Relaxed structures from a DFT study of these cases:
- B on Si's site with added H near the interface of Si3N4 on Si(001)
- B on Si's site near the interface of Si3N4 on Si(001)

They can include metastable forms and reference structures, such as a clean host or a free molecule. Learned potentials proposed many of the starting structures, and made any amorphous part.

A periodic cell (BH19N72Si162, charge +1, net moment 1 μB), relaxed in r2SCAN:
254
Lattice="11.5491 0 0 0 11.5491 0 0.5542 0.4135 28.1478" pbc="T T T"
N 6.867 3.531 0.029
Si 6.566 8.948 0.036
N 11.411 5.02 0.096
N 6.568 10.638 0.127
H 0.102 5.992 0.258
N 4.042 3.932 0.462
N 4.162 0.219 0.574
Si 9.722 0.448 0.8
Si 9.927 4.551 0.971
Si 9.722 8.464 0.963
Si 2.484 3.457 1.14
Si 5.644 3.798 1.211
Si 2.553 11.521 1.237
Si 2.813 7.726 1.33
Si 5.651 11.412 1.411
Si 5.212 7.834 1.542
Si 9.965 2.364 2.228
Si 2.126 5.665 2.351
Si 9.767 6.385 2.379
Si 5.883 5.808 2.51
Si 9.631 10.192 2.493
Si 5.992 1.918 2.581
Si 2.161 9.635 2.584
Si 2.268 1.809 2.711
Si 5.714 9.673 2.933
Si 8.033 2.162 3.733
Si 0.181 6.05 3.704
Si 0.201 2.147 3.795
Si 7.871 6.049 3.775
Si 0.094 9.881 3.774
Si 3.966 5.77 3.894
Si 7.818 9.85 3.96
Si 4.146 1.932 4.061
Si 3.837 9.737 4.227
Si 0.174 4.11 5.124
Si 7.923 4.081 5.127
Si 0.158 0.224 5.204
Si 7.889 0.271 5.236
Si 0.159 7.922 5.153
Si 4.042 3.928 5.315
Si 3.95 7.695 5.33
Si 7.847 7.884 5.251
Si 4.001 0.121 5.504
Si 9.819 4.062 6.531
Si 9.801 0.181 6.61
Si 2.057 4.033 6.574
Si 6.018 4.033 6.574
Si 2.014 7.849 6.621
Si 5.928 7.837 6.614
Si 9.799 7.86 6.565
Si 2.005 0.204 6.695
Si 6.008 0.186 6.694
Si 9.801 2.151 7.928
Si 5.97 2.146 7.992
Si 2.029 2.153 7.995
Si 2.046 5.933 7.973
Si 5.964 5.929 7.981
Si 9.797 5.952 7.957
Si 2.06 9.771 7.983
Si 5.966 9.757 7.986
Si 9.798 9.772 7.962
Si 3.998 2.156 9.3
Si 7.901 2.151 9.33
Si 4 5.959 9.299
Si 7.88 5.95 9.349
Si 4.011 9.775 9.312
Si 11.675 2.153 9.357
Si 11.697 5.939 9.352
Si 7.878 9.74 9.354
Si 11.706 9.748 9.36
Si 4.004 0.186 10.598
Si 7.88 0.184 10.614
Si 11.708 0.179 10.632
Si 3.986 4.068 10.688
Si 7.873 4.053 10.745
Si 4.004 7.851 10.707
Si 11.701 4.061 10.752
Si 7.861 7.833 10.771
Si 11.717 7.827 10.76
Si 5.935 0.224 11.926
Si 2.093 0.208 11.962
Si 9.79 11.675 11.975
Si 2.096 4.079 12.1
Si 5.896 4.074 12.059
Si 9.796 4.056 12.127
Si 2.111 7.839 12.13
Si 5.895 7.846 12.123
Si 9.795 7.8 12.136
Si 9.816 2.035 13.31
Si 5.856 2.111 13.331
Si 2.065 9.862 13.338
Si 5.934 9.892 13.305
Si 2.129 2.107 13.356
Si 9.796 9.783 13.381
Si 2.134 5.934 13.597
Si 5.871 5.912 13.558
Si 9.796 5.923 13.608
Si 7.833 2.012 14.537
Si 11.747 1.97 14.646
Si 4.005 10.094 14.621
Si 7.839 9.76 14.677
Si 11.716 9.837 14.743
Si 3.992 2.163 14.813
Si 7.795 5.849 14.925
Si 11.767 5.911 14.993
Si 4.017 5.911 15.108
Si 4.124 8.219 15.924
Si 7.807 11.721 15.946
Si 7.867 3.743 16.074
Si 11.73 3.776 16.098
Si 7.751 7.882 16.134
Si 3.778 0.319 16.24
Si 11.796 7.994 16.215
Si 11.791 11.719 16.167
Si 3.99 3.791 16.565
H 9.589 9.798 17.129
Si 9.695 0.676 17.259
Si 9.801 3.15 17.271
Si 9.715 8.309 17.301
Si 2.334 8.626 17.311
Si 5.917 11.724 17.378
B 1.916 0.303 17.458
Si 5.878 8.539 17.453
Si 6.168 3.222 17.638
Si 1.818 3.234 17.725
N 5.956 10.147 18.185
N 2.173 10.374 18.262
N 1.622 1.551 18.42
N 6.255 1.556 18.449
N 2.776 7.459 18.524
H 3.143 10.474 18.587
N 5.658 7.384 18.729
H 6.379 6.668 18.769
N 9.818 3.995 18.858
N 6.66 4.342 18.935
N 1.359 4.489 18.921
H 11.592 7.194 18.873
H 6.66 10.12 18.933
N 4.03 5.108 19.423
Si 4.186 6.837 19.398
N 11.152 9.896 19.359
Si 9.925 11.164 19.366
Si 1.36 7.347 19.517
Si 9.833 8.712 19.6
Si 8.24 4.067 19.656
Si 11.348 4.231 19.739
Si 1.212 10.173 19.829
Si 0.797 1.352 20.007
N 8.782 10.073 20.12
N 10.686 0.847 20.218
Si 6.424 1.692 20.207
Si 5.385 4.311 20.181
Si 2.481 4.89 20.243
H 10.071 1.625 20.433
N 1.66 8.748 20.521
N 7.839 2.617 20.594
N 0.519 2.903 20.634
N 5.121 2.717 20.702
N 1.752 6.34 20.786
N 1.603 11.538 20.82
H 4.009 10.194 20.905
N 9.324 7.756 20.973
H 6.143 8.658 21.039
N 8.412 5.044 21.074
N 4.16 7.184 21.171
N 10.974 5.051 21.253
N 6.004 0.564 21.496
Si 2.581 7.724 21.52
H 6.529 5.811 21.598
Si 8.372 9.213 21.593
N 5.792 5.118 21.656
Si 9.62 6.14 21.669
N 6.643 9.225 21.723
N 3.096 4.384 21.8
N 4.005 10.394 21.905
Si 11.266 3.466 22.023
Si 8.318 3.581 21.977
Si 4.904 1.801 22.153
Si 4.293 5.71 22.204
Si 2.672 11.48 22.241
Si 5.723 10.576 22.29
N 3.191 1.579 22.357
N 9.799 2.759 22.364
H 11.603 8.8 22.531
Si 2.518 3.11 22.823
H 11.036 11.576 22.799
N 11.318 7.973 23.044
N 2.415 8.083 23.104
N 0.835 3.034 23.204
N 8.979 9.533 23.227
N 9.306 6.409 23.406
N 8.009 3.803 23.689
N 5.456 2.031 23.814
Si 9.828 8.076 23.827
N 2.111 10.841 23.81
N 10.905 11.517 23.809
N 8.235 0.938 23.852
Si 9.119 2.408 23.889
N 4.227 5.949 23.909
Si 1.114 7.428 23.929
N 6.069 10.82 24.001
N 1.367 5.786 24.08
H 4.448 7.919 24.238
Si 9.24 11.075 24.174
Si 2.681 9.247 24.311
Si 6.603 0.88 24.442
N 3.093 3.528 24.365
H 0.602 5.27 24.504
Si 8.4 5.321 24.464
Si 2.834 5.201 24.738
N 4.313 8.82 24.69
Si 11.997 2.743 24.83
Si 0.809 11.538 24.774
N 7.053 6.298 24.877
Si 5.504 5.638 25.01
N 10.289 2.509 25.06
Si 4.476 2.793 25.062
N 1.417 8.431 25.322
Si 5.569 9.767 25.282
N 1.302 1.485 25.531
N 10.107 8.39 25.553
N 5.248 4.136 25.785
N 11.954 4.083 25.896
N 8.823 10.833 25.854
N 9.118 4.88 26.002
N 11.9 10.71 26.147
N 6.59 1.005 26.188
Si 10.313 3.721 26.238
N 3.935 1.729 26.311
N 6.993 8.837 26.281
Si 11.674 9.03 26.258
Si 6.779 7.072 26.436
Si 8.83 9.22 26.351
N 2.821 5.334 26.481
N 4.763 10.575 26.522
N 5.203 6.516 26.564
Si 2.315 1.715 26.935
Si 5.047 0.632 26.996
H 4.042 10.038 26.984
Si 8.014 11.934 27.027
Si 4.45 5.06 27.064
Si 1.424 4.573 27.153
H 10.259 3.257 27.625
Si 8.589 5.081 27.67
N 7.798 6.581 27.686
Si 12.009 11.068 27.825
N 9.048 1.321 27.904
N 2.064 3.179 27.935
H 2.983 8.321 28.048
N 11.613 9.24 28.029
N 2.044 11.883 27.996
H 7.754 2.975 28.116
H 8.393 7.309 28.069
N 8.85 8.999 28.063

A periodic cell (BH19N72Si162, charge +1, net moment 1 μB), relaxed in r2SCAN:
254
Lattice="11.5491 0 0 0 11.5491 0 0.5542 0.4135 28.1478" pbc="T T T"
N 6.862 3.53 0.028
Si 6.564 8.949 0.036
N 11.408 5.021 0.095
N 6.563 10.639 0.123
H 0.1 5.991 0.258
N 4.038 3.932 0.462
N 4.16 0.22 0.571
Si 9.719 0.448 0.799
Si 9.925 4.551 0.973
Si 9.719 8.463 0.963
Si 2.481 3.457 1.141
Si 5.641 3.798 1.212
Si 2.552 11.521 1.236
Si 2.814 7.726 1.331
Si 5.649 11.414 1.409
Si 5.213 7.834 1.543
Si 9.965 2.364 2.226
Si 2.126 5.665 2.351
Si 9.767 6.385 2.379
Si 5.884 5.808 2.511
Si 9.631 10.193 2.491
Si 5.993 1.918 2.581
Si 2.163 9.636 2.584
Si 2.269 1.808 2.711
Si 5.716 9.675 2.932
Si 8.034 2.162 3.733
Si 0.182 6.051 3.704
Si 0.202 2.147 3.795
Si 7.872 6.049 3.775
Si 0.096 9.882 3.774
Si 3.967 5.77 3.894
Si 7.821 9.85 3.959
Si 4.148 1.931 4.061
Si 3.841 9.737 4.226
Si 0.178 4.11 5.123
Si 7.927 4.08 5.128
Si 0.162 0.224 5.204
Si 7.893 0.271 5.236
Si 0.162 7.923 5.153
Si 4.047 3.928 5.315
Si 3.954 7.697 5.329
Si 7.851 7.884 5.251
Si 4.005 0.121 5.504
Si 9.825 4.061 6.531
Si 9.806 0.181 6.611
Si 2.062 4.033 6.574
Si 6.022 4.033 6.576
Si 2.019 7.849 6.62
Si 5.932 7.838 6.614
Si 9.803 7.86 6.565
Si 2.01 0.204 6.695
Si 6.013 0.186 6.695
Si 9.808 2.151 7.93
Si 5.976 2.145 7.993
Si 2.036 2.153 7.995
Si 2.053 5.934 7.972
Si 5.97 5.931 7.982
Si 9.805 5.951 7.956
Si 2.066 9.77 7.983
Si 5.973 9.756 7.987
Si 9.804 9.772 7.962
Si 4.005 2.155 9.303
Si 7.907 2.151 9.332
Si 7.888 5.949 9.348
Si 4.007 5.96 9.299
Si 4.017 9.774 9.313
Si 11.683 2.153 9.358
Si 11.706 5.938 9.351
Si 7.885 9.74 9.354
Si 11.713 9.747 9.36
Si 4.012 0.185 10.6
Si 7.889 0.183 10.616
Si 11.717 0.178 10.633
Si 3.994 4.069 10.689
Si 7.877 4.054 10.747
Si 4.012 7.85 10.709
Si 11.712 4.062 10.752
Si 7.877 7.832 10.769
Si 11.727 7.826 10.759
Si 5.943 0.223 11.929
Si 2.102 0.204 11.966
Si 9.8 11.672 11.976
Si 2.107 4.081 12.102
Si 5.9 4.074 12.066
Si 9.805 4.061 12.12
Si 2.118 7.839 12.133
Si 5.91 7.84 12.116
Si 9.809 7.802 12.141
Si 9.821 2.04 13.298
Si 5.857 2.108 13.337
Si 2.075 9.86 13.346
Si 5.96 9.882 13.296
Si 2.14 2.106 13.355
Si 9.817 9.785 13.391
Si 2.14 5.934 13.602
Si 5.882 5.916 13.561
Si 9.809 5.921 13.608
Si 7.843 2.012 14.529
Si 11.751 1.967 14.632
Si 4.032 10.066 14.609
Si 7.856 9.749 14.68
Si 3.992 2.138 14.827
Si 11.733 9.827 14.767
Si 7.81 5.851 14.925
Si 11.774 5.931 15.001
Si 4.027 5.945 15.109
Si 7.82 11.722 15.931
Si 4.123 8.236 15.967
Si 7.87 3.74 16.069
Si 11.703 3.773 16.081
Si 7.774 7.875 16.144
Si 3.815 0.264 16.237
Si 11.853 7.993 16.249
Si 11.81 11.735 16.162
Si 4.022 3.818 16.536
H 9.607 9.787 17.133
Si 9.705 0.657 17.256
Si 9.793 3.136 17.28
Si 9.748 8.299 17.303
Si 2.372 8.748 17.392
B 1.973 11.669 17.434
Si 5.947 11.706 17.38
Si 5.907 8.539 17.465
Si 6.177 3.221 17.637
Si 1.847 3.363 17.661
N 6.055 10.142 18.178
N 2.093 10.337 18.209
N 6.256 1.555 18.445
N 1.789 1.529 18.491
N 2.794 7.475 18.531
N 5.675 7.389 18.745
H 6.401 6.68 18.806
N 9.812 3.991 18.864
N 6.657 4.34 18.935
N 1.359 4.503 18.928
H 11.603 7.192 18.875
H 6.788 10.118 18.897
H 2.709 1.522 18.958
N 4.028 5.118 19.423
Si 4.193 6.855 19.399
N 11.131 9.892 19.431
Si 9.905 11.135 19.364
Si 1.373 7.362 19.512
Si 9.829 8.702 19.61
Si 8.232 4.069 19.662
Si 11.34 4.241 19.74
Si 1.251 10.171 19.75
Si 0.734 1.326 20.105
N 8.744 10.061 20.108
N 10.636 0.866 20.189
Si 6.416 1.689 20.203
Si 5.376 4.312 20.177
H 10.017 1.657 20.338
Si 2.485 4.916 20.251
N 1.659 8.762 20.517
N 7.827 2.618 20.599
N 0.509 2.906 20.635
N 5.099 2.71 20.682
N 1.749 6.354 20.79
N 1.582 11.534 20.823
H 4 10.244 20.871
N 9.304 7.752 20.981
H 6.133 8.675 21.02
N 8.406 5.043 21.078
N 4.163 7.183 21.178
N 10.969 5.057 21.252
N 5.994 0.565 21.492
Si 2.586 7.745 21.513
H 6.527 5.794 21.601
Si 8.352 9.209 21.592
N 5.786 5.106 21.658
Si 9.609 6.144 21.675
N 6.625 9.219 21.728
N 3.091 4.386 21.8
N 3.993 10.399 21.881
Si 11.255 3.48 22.031
Si 8.307 3.582 21.983
Si 4.893 1.799 22.148
Si 4.292 5.716 22.206
Si 2.662 11.472 22.242
N 3.176 1.579 22.347
Si 5.708 10.573 22.284
N 9.792 2.766 22.365
H 11.595 8.772 22.487
Si 2.513 3.114 22.824
H 11.04 11.53 22.8
N 11.311 7.969 23.036
N 2.412 8.087 23.101
N 0.828 3.036 23.202
N 8.97 9.533 23.223
N 9.301 6.407 23.411
N 8.001 3.801 23.695
N 8.229 0.938 23.848
N 5.446 2.031 23.807
Si 9.823 8.077 23.823
N 2.108 10.841 23.812
N 10.899 11.511 23.809
Si 9.114 2.406 23.891
N 4.223 5.949 23.911
Si 1.109 7.429 23.92
N 6.058 10.822 23.995
N 1.363 5.786 24.078
H 4.444 7.923 24.23
Si 9.233 11.073 24.171
Si 2.675 9.244 24.314
Si 6.595 0.879 24.436
N 3.087 3.528 24.364
H 0.599 5.275 24.511
Si 8.396 5.319 24.469
Si 2.83 5.203 24.739
N 4.308 8.82 24.687
Si 11.992 2.742 24.829
Si 0.805 11.537 24.776
N 7.048 6.296 24.879
Si 5.5 5.637 25.012
N 10.285 2.507 25.06
Si 4.471 2.793 25.061
N 1.41 8.429 25.318
Si 5.564 9.768 25.28
N 1.298 1.484 25.529
N 10.103 8.392 25.549
N 5.243 4.135 25.785
N 11.95 4.082 25.895
N 8.816 10.833 25.85
N 9.115 4.878 26.005
N 11.897 10.709 26.149
N 6.584 1.005 26.183
Si 10.309 3.718 26.24
N 3.93 1.728 26.309
N 6.989 8.836 26.278
Si 11.67 9.03 26.257
Si 8.826 9.22 26.348
Si 6.774 7.071 26.438
N 2.817 5.334 26.48
N 4.758 10.575 26.519
N 5.198 6.515 26.566
Si 2.311 1.714 26.935
Si 5.043 0.631 26.994
H 4.041 10.035 26.985
Si 8.01 11.935 27.024
Si 4.446 5.059 27.065
Si 1.42 4.572 27.153
H 10.258 3.254 27.626
Si 8.586 5.08 27.673
N 7.795 6.58 27.686
Si 12.006 11.066 27.826
N 9.045 1.32 27.9
N 2.06 3.178 27.935
H 2.983 8.319 28.049
N 11.61 9.237 28.027
N 2.042 11.882 27.996
H 7.749 2.974 28.115
H 8.39 7.309 28.07
N 8.847 9 28.061

A periodic cell (BH19N72Si162, charge -1, net moment 1 μB), relaxed in r2SCAN:
254
Lattice="11.5491 0 0 0 11.5491 0 0.5542 0.4135 28.1478" pbc="T T T"
N 6.856 3.53 0.017
Si 6.563 8.946 0.046
N 11.395 5.027 0.074
N 6.554 10.635 0.114
H 0.122 5.978 0.287
N 4.036 3.935 0.453
N 4.155 0.217 0.562
Si 9.712 0.454 0.802
Si 9.92 4.556 0.973
Si 9.718 8.463 0.97
Si 2.477 3.464 1.141
Si 5.639 3.798 1.21
Si 2.546 11.519 1.235
Si 2.813 7.727 1.325
Si 5.642 11.412 1.41
Si 5.207 7.828 1.541
Si 9.964 2.37 2.218
Si 2.123 5.667 2.345
Si 9.766 6.388 2.371
Si 5.883 5.805 2.509
Si 9.629 10.203 2.481
Si 5.986 1.918 2.575
Si 2.159 9.637 2.575
Si 2.261 1.808 2.699
Si 5.713 9.673 2.924
Si 8.029 2.163 3.723
Si 0.179 6.053 3.702
Si 0.195 2.148 3.789
Si 7.87 6.048 3.771
Si 0.095 9.88 3.77
Si 3.963 5.772 3.889
Si 7.821 9.845 3.949
Si 4.138 1.933 4.053
Si 3.837 9.729 4.219
Si 0.176 4.108 5.116
Si 7.924 4.078 5.122
Si 0.161 7.921 5.149
Si 0.157 0.222 5.197
Si 7.887 0.269 5.224
Si 7.846 7.885 5.244
Si 4.04 3.928 5.308
Si 3.942 7.697 5.328
Si 3.998 0.12 5.489
Si 9.822 4.059 6.526
Si 9.8 0.178 6.603
Si 2.055 4.029 6.572
Si 6.015 4.034 6.569
Si 2.012 7.839 6.624
Si 5.926 7.834 6.609
Si 9.8 7.856 6.561
Si 2.006 0.196 6.689
Si 6.004 0.185 6.684
Si 9.804 2.148 7.918
Si 9.797 5.949 7.949
Si 2.034 2.148 7.988
Si 5.969 2.146 7.983
Si 2.044 5.927 7.974
Si 5.963 5.929 7.976
Si 2.056 9.764 7.979
Si 5.961 9.756 7.977
Si 9.792 9.769 7.952
Si 4.001 2.149 9.3
Si 7.903 2.149 9.322
Si 7.879 5.947 9.344
Si 4 5.951 9.3
Si 7.872 9.739 9.346
Si 4.007 9.771 9.311
Si 11.679 2.146 9.351
Si 11.696 5.932 9.35
Si 11.701 9.746 9.354
Si 4.005 0.181 10.603
Si 7.879 0.182 10.61
Si 11.706 0.173 10.633
Si 3.99 4.061 10.692
Si 7.875 4.051 10.742
Si 4.001 7.845 10.709
Si 11.701 4.054 10.751
Si 7.856 7.831 10.768
Si 11.711 7.823 10.755
Si 5.938 0.219 11.927
Si 2.092 0.203 11.965
Si 9.787 11.672 11.973
Si 9.796 4.048 12.123
Si 2.096 4.073 12.099
Si 5.901 4.066 12.06
Si 2.103 7.836 12.125
Si 5.893 7.84 12.124
Si 9.789 7.797 12.13
Si 9.812 2.03 13.31
Si 5.856 2.105 13.336
Si 2.065 9.856 13.341
Si 5.934 9.887 13.306
Si 2.126 2.102 13.362
Si 9.792 9.778 13.38
Si 2.128 5.932 13.593
Si 5.869 5.904 13.558
Si 9.794 5.919 13.601
Si 7.835 2.002 14.541
Si 11.74 1.965 14.648
Si 4.005 10.091 14.623
Si 7.84 9.755 14.678
Si 11.714 9.835 14.744
Si 3.991 2.156 14.815
Si 7.795 5.842 14.924
Si 11.76 5.907 14.992
Si 4.012 5.907 15.107
Si 4.124 8.212 15.923
Si 7.798 11.714 15.954
Si 7.862 3.738 16.076
Si 11.727 3.772 16.1
Si 7.744 7.877 16.136
Si 3.77 0.315 16.248
Si 11.795 7.989 16.214
Si 11.79 11.712 16.171
Si 3.986 3.785 16.564
H 9.583 9.794 17.153
Si 9.69 0.673 17.258
Si 9.797 3.142 17.268
Si 9.711 8.302 17.297
Si 2.33 8.624 17.303
Si 5.909 11.718 17.374
B 1.91 0.299 17.452
Si 5.875 8.535 17.452
Si 6.161 3.218 17.629
Si 1.815 3.232 17.719
N 5.945 10.142 18.197
N 2.169 10.37 18.267
N 1.62 1.552 18.428
N 6.25 1.552 18.452
N 2.776 7.463 18.53
H 3.14 10.47 18.586
N 5.66 7.383 18.74
H 6.369 6.654 18.758
N 9.812 3.993 18.86
N 6.654 4.338 18.935
N 1.355 4.49 18.923
H 11.587 7.195 18.878
H 6.673 10.118 18.919
N 4.026 5.11 19.427
Si 4.184 6.839 19.397
N 11.149 9.892 19.366
Si 9.923 11.162 19.36
Si 1.358 7.349 19.515
Si 9.831 8.706 19.594
Si 8.234 4.064 19.652
Si 11.343 4.229 19.734
Si 1.21 10.172 19.826
Si 0.791 1.351 19.999
N 8.779 10.068 20.118
N 10.682 0.837 20.228
Si 6.417 1.69 20.199
Si 5.38 4.309 20.176
Si 2.474 4.891 20.238
H 10.067 1.619 20.427
N 1.654 8.748 20.526
N 7.831 2.615 20.595
N 0.508 2.9 20.63
N 5.115 2.716 20.702
N 1.747 6.34 20.786
N 1.597 11.536 20.822
H 4.006 10.198 20.899
N 9.321 7.753 20.974
H 6.15 8.675 21.014
N 8.405 5.043 21.072
N 4.155 7.182 21.173
N 10.969 5.05 21.252
N 5.998 0.563 21.492
Si 2.576 7.722 21.519
H 6.523 5.806 21.596
Si 8.371 9.211 21.588
N 5.787 5.114 21.655
Si 9.614 6.137 21.667
N 6.641 9.223 21.72
N 3.088 4.383 21.797
N 4.002 10.393 21.9
Si 11.26 3.465 22.018
Si 8.311 3.579 21.974
Si 4.9 1.799 22.149
Si 4.287 5.708 22.199
Si 2.666 11.477 22.237
Si 5.72 10.575 22.285
N 3.186 1.576 22.355
N 9.793 2.761 22.362
H 11.598 8.794 22.523
Si 2.513 3.108 22.819
H 11.029 11.578 22.793
N 11.314 7.972 23.044
N 2.411 8.082 23.104
N 0.83 3.032 23.198
N 8.975 9.531 23.223
N 9.303 6.406 23.405
N 8.002 3.8 23.687
N 8.23 0.936 23.847
N 5.452 2.029 23.809
Si 9.823 8.074 23.826
N 2.107 10.839 23.807
N 10.9 11.514 23.803
Si 9.114 2.406 23.886
N 4.221 5.946 23.904
Si 1.11 7.429 23.93
N 6.066 10.818 23.994
N 1.362 5.786 24.077
H 4.446 7.918 24.226
Si 9.235 11.073 24.172
Si 2.678 9.246 24.312
Si 6.598 0.878 24.439
N 3.089 3.527 24.359
H 0.6 5.271 24.51
Si 8.397 5.316 24.464
Si 2.83 5.2 24.735
N 4.312 8.817 24.68
Si 11.992 2.742 24.824
Si 0.804 11.537 24.771
N 7.048 6.293 24.869
Si 5.498 5.636 25.006
N 10.286 2.507 25.054
Si 4.471 2.791 25.059
N 1.413 8.432 25.322
Si 5.568 9.763 25.279
N 1.299 1.485 25.522
N 10.102 8.39 25.549
N 5.241 4.135 25.779
N 8.814 10.83 25.846
N 11.95 4.083 25.886
N 9.114 4.873 25.997
N 11.892 10.711 26.142
N 6.583 1.004 26.181
Si 10.31 3.715 26.237
N 3.929 1.726 26.302
N 6.987 8.834 26.266
Si 11.669 9.033 26.261
Si 8.822 9.218 26.35
Si 6.774 7.072 26.43
N 2.816 5.336 26.473
N 4.751 10.576 26.505
N 5.197 6.515 26.554
Si 2.31 1.714 26.933
Si 5.04 0.629 26.993
H 4.052 10.029 26.991
Si 8.007 11.932 27.027
Si 1.417 4.573 27.149
Si 4.444 5.06 27.061
H 10.266 3.244 27.618
Si 8.586 5.076 27.671
N 7.799 6.579 27.669
Si 11.999 11.074 27.824
N 9.042 1.323 27.889
N 2.06 3.18 27.923
H 2.984 8.325 28.041
N 11.604 9.242 28.023
N 2.04 11.881 27.984
H 7.749 2.975 28.115
H 8.384 7.307 28.068
N 8.844 8.998 28.058
